First-principles data

AuCoCu4Sn6 [P-3m1, no. 164] (under 5 GPa) was studied in DFT-r2SCAN, where its dilatation ΔV/V equals -4.525 %.